First-principles data

At the MACE-MPA-0 (machine-learned potential) level, the (110) facet of NaCl-type InTe (13.1 Å thin film) shows a surface formation energy of 0.19 J m⁻². According to PBE+D3(BJ), the (0001) facet of corundum-type In2O3 (4.9 Å thin film) (remark: doubtful: it includes the strain energy of another functional's geometry) has a surface formation energy of 1.36 J m⁻². According to PBEsol, the (11-20) surface of WC-type VN (P-6m2) (9.5 Å film) has a surface formation energy of 3.66 J m⁻². At the r2SCAN level, the (10-10) facet of Y2CO (R-3m, no. 166) (6.0 Å thin film) shows a surface formation energy of 2.21 J m⁻². At the PBE level, the (100) facet of Al3B2P5 (Imm2, no. 44) (5.4 Å thin film) shows a surface formation energy of 0.96 J m⁻². According to SevenNet-0 (machine-learned potential), the (010) facet of NbTiZrN3 (Imm2, no. 44) (6.6 Å thin film) has a surface formation energy of 1.12 J m⁻². At the PBE+D3 level, the (100) facet of Si2CN4 (Aea2, no. 41) (8.3 Å thin film) (remark: doubtful: it includes the strain energy of another functional's geometry) shows a surface formation energy of 1.32 J m⁻². According to PBEsol, the (0001) surface of Sr3CrN3 (P63/m) (5.2 Å film) has a surface formation energy of 0.67 J m⁻². At the PET-OMat-S (machine-learned potential) level, the (110) facet of L10 CuNi (10.3 Å thin film) shows a surface formation energy of 2.04 J m⁻². At the WC level, the (110) facet of zinc-blende AlAs (6.0 Å thin film) (remark: doubtful: it includes the strain energy of another functional's geometry) shows a surface formation energy of 0.89 J m⁻². At the PBE level, the (110) surface of zinc-blende BP (F-43m) (6.4 Å film) shows a surface formation energy of 1.93 J m⁻². At the SCAN level, the (010) facet of AlSc2Y2PN4 (Imm2, no. 44) (9.1 Å thin film) (remark: doubtful: it includes the strain energy of another functional's geometry) shows a surface formation energy of 1.03 J m⁻². At the PBEsol level, the (11-20) facet of WC-type NbN (7.3 Å thin film) shows a surface formation energy of 3.23 J m⁻². According to PW91, the (110) facet of ordered RbCl0.5Br0.5 (P4/mmm, no. 123) (11.6 Å thin film) (remark: doubtful: it includes the strain energy of another functional's geometry) has a surface formation energy of 0.16 J m⁻². According to PBE, the (010) facet of ordered Hf0.5Zr0.5N (C2/m, no. 12) (4.8 Å thin film) (remark: doubtful: it includes the strain energy of another functional's geometry) has a surface formation energy of 2.79 J m⁻². At the LDA level, the (0001) facet of hexagonal WSi2 (6.6 Å thin film) (remark: doubtful: it includes the strain energy of another functional's geometry) shows a surface formation energy of 2.44 J m⁻². Experimentally, Pd (fcc, Fm-3m) has a mean surface energy of 2.1 J/m². At the optB88-vdW level, the (111) facet of face-centered cubic Pd (11.2 Å thin film) (remark: doubtful: it includes the strain energy of another functional's geometry) shows a surface formation energy of 1.52 J m⁻². According to PBEsol, the (010) facet of WTa (Cmme, no. 67) (9.2 Å thin film) has a surface formation energy of 3.03 J m⁻². According to PBE, the (11-20) facet of ordered Cd0.5Hg0.5Te (P3m1, no. 156) (9.2 Å thin film) (remark: doubtful: it includes the strain energy of another functional's geometry) has a surface formation energy of 0.11 J m⁻². According to LDA, the (100) facet of Zr2N (P4_2/mnm, no. 136) (13.4 Å thin film) (remark: doubtful: it includes the strain energy of another functional's geometry) has a surface formation energy of 2.78 J m⁻². At the PBE level, the (010) surface of WMo (Cmmm) (4.5 Å film) shows a surface formation energy of 2.89 J m⁻². At the r2SCAN level, the (111) surface of antifluorite Mg2Ge (Fm-3m) (7.3 Å film) shows a surface formation energy of 0.66 J m⁻². At the r2SCAN level, the (001) facet of FeB-type ZrSi (10.6 Å thin film) shows a surface formation energy of 2.39 J m⁻². According to r2SCAN, the (010) facet of TiSi (Cmmm, no. 65) (6.2 Å thin film) has a surface formation energy of 1.15 J m⁻².